DFT results

## alpha-ZrNI (Pmmn)
r2SCAN+rVV10 results
effective mass of electrons: 0.47 m0

## K$_{3}$Ti$_{2}$TaO$_{8}$ (#164)
r2SCAN results
effective mass of electrons: 1.30 m0

## Li$_{2}$S$_{5}$O$_{16}$ (#15)
r2SCAN results
effective mass of electrons: 1.00 m0

## Fr$_{3}$Lu(PO$_{4}$)$_{2}$ (#164)
r2SCAN results
effective mass of electrons: 0.39 m0

## BiScSe3 (R3m)
r2SCAN+rVV10 results
effective mass of electrons: 0.83 m0

## SrMnTeO$_{6}$ (#149)
r2SCAN+U results
effective mass of electrons: 8.00 m0

## Tl3PbBr5 (P41)
r2SCAN+rVV10 results
effective mass of electrons: 0.90 m0

## BaTa2O6 (Pbam)
r2SCAN results
effective mass of electrons: 1.70 m0

## Ra$_{2}$CaPoO$_{6}$ (#225)
r2SCAN results
effective mass of electrons: 0.48 m0

## Na5At4Cl (I4/mmm)
r2SCAN+rVV10 results
effective mass of electrons: 0.24 m0

## RbTlSbF$_{5}$ (#63)
r2SCAN results
effective mass of electrons: 0.90 m0

## GaSiO3 (P-31m)
r2SCAN results
effective mass of electrons: 0.43 m0